First-principles data

We ran PBEsol on CoMnP8 (space group C2/c, no. 15) and found that its crystal density is 4.19 g/cm³, its decomposition energy (negative if stable) is 43 meV/atom and its density of states at the Fermi energy is 0.03 per eV per atom.